Simulation summary

According to r2SCAN-D4//ωB97X-D3(BJ), the gas-phase dissociation WCl5(NMe3) → WCl4(NMe3) + Cl (remark: not checked against measurements) has a bond dissociation energy at 0 K of 2.73 eV.

At the PBE0-D3(BJ)//ωB97X-D3(BJ) level, Mg(OH)(hfac)(g) → Mg(OH)(g) + hfac(g) (hfac: hexafluoroacetylacetonato) (remark: not checked against measurements) shows a bond dissociation energy at 0 K of 5.23 eV.